Simulation summary

Within scalar-relativistic LDA, an isolated neutral S–Hg atom pair (head-on impact, CM-frame energies, lowest electronic state obtained) (remark: not checked against measurements) is found to have a closest-approach distance at 1 eV of 1.813 Å, a closest-approach distance at 3 eV of 1.716 Å, a closest-approach distance at 10 eV of 1.545 Å, a closest-approach distance at 30 eV of 1.331 Å, a closest-approach distance at 100 eV of 1.068 Å and a closest-approach distance at 300 eV of 0.839 Å.
Ru(dmpd)2 adsorbed on Ru(0001) (dmpd: 2,4-dimethylpentadienyl) was studied in optB88-vdW//rev-vdW-DF2 (remark: the same calculation in rev-vdW-DF2 missed its lab check on binding energies), where its harmonic free energy of adsorption at 10 Pa and 200 °C equals 0.20 eV, its harmonic free energy of adsorption at 10 Pa and 300 °C equals 0.48 eV and its harmonic free energy of adsorption at 10 Pa and 400 °C equals 0.76 eV.
an isolated neutral F–I atom pair (ΔE = E_pair − ΣE_atom, lowest electronic state identified) was studied in scalar-relativistic r²SCAN (remark: not checked against measurements), where its interaction energy at a separation of 0.5 Å equals 935.1 eV, its interaction energy at a separation of 0.6 Å equals 532.3 eV, its interaction energy at a separation of 0.7 Å equals 324.0 eV, its interaction energy at a separation of 0.8 Å equals 203.4 eV, its interaction energy at a separation of 0.9 Å equals 125.5 eV and its interaction energy at a separation of 1 Å equals 74.91 eV.
Within ωB97M-V/SMD//B3LYP-D4, the aqueous cleavage of the Si-Ge bond of Si(GeH3)(OH)2-GeH3 (a cluster model of SiGe) by acid hydrolysis with H3O⁺ (3 further explicit waters, etchant at 1 mol/L, an alternative to the lowest path found, associative path) (remark: this method missed its lab check; a structure keeps a stray imaginary mode; probably too high, as the hydronium must stay beside the bond; ωB97M-V's barriers for Ge and SiGe are far above those from measured etch rates) is found to have a Gibbs energy of activation at 25 °C taken as the largest increase from the reactants or any preceding minimum of 132.7 kJ mol⁻¹.
Within ωB97M-V//ωB97X-D3(BJ), the gas-phase dissociative ionization e⁻ + SnCl2(OMe) → SnCl2 + OCH3⁺ (rearranged) + 2 e⁻ (remark: not checked against measurements) is found to have a thermochemical threshold at 0 K of 8.43 eV.
Within r2SCAN, the Rh(111)/Mo(110)/Rh(111) heterostructure (fcc/bcc/fcc, 2 atomic planes of Mo) (lowest layer named first, shared in-plane supercell holding 6:5:6 surface cells, peak strain 3%, angle between close-packed rows across the lower interface 19°, across the upper 19°, metal on the two sides in twinned orientations) (remark: an idealized interface) is found to have a d_interlayer (bottom Rh/Mo) of 2.25 Å and a minimum interatomic distance d_min(Rh–Mo) across the Rh(bottom)/Mo interface of 2.41 Å.
Within HSE06 on r²SCAN geometries, an In atom (neighbours O at 2.13, 2.14, 2.18 and 2.20 Å; nearest metal Zn at 3.16 Å; 2.08 Å from the defect) with the most spin in its sphere at an O vacancy (charge +1; the missing O was bonded to 2 In and 2 Zn; nearest metals Zn at 2.0 Å, In at 2.1 Å, In at 2.4 Å, Zn at 2.8 Å and In at 3.4 Å) in amorphous phase of In-Ga-Zn-O with 2:1:3 cation stoichiometry (remark: not checked against measurements; a learned potential made the glass; it may ionize in a larger cell; this method's Ga and In couplings were 30 to 70% too small in two measured radicals; the isotropic part lacks core polarization; this form is never the stable one in HSE06) is found to have an isotropic ¹¹⁵In HFCC of 4261 MHz, a ¹¹⁵In HFCC (smallest-magnitude principal component) of 4194 MHz, a principal ¹¹⁵In hyperfine coupling constant of intermediate magnitude of 4197 MHz and a ¹¹⁵In hyperfine coupling tensor principal component (largest in magnitude) of 4390 MHz.
tetragonal (P42/nmc) HfO2 with La on 12.5% of the cation sites and Mo on 6.25% of the cation sites (stress-free, one quasi-random Hf26La4Mo2O64 cell) was studied in r²SCAN+rVV10 (remark: the tetragonal cell is distorted, and is tetragonal only on average), where its mean Bader net atomic charge on lanthanum equals 2.16 e, its mean Bader net atomic charge on hafnium equals 2.73 e, its mean Bader net atomic charge on molybdenum equals 2.85 e and its mean Bader net atomic charge on oxygen equals -1.33 e.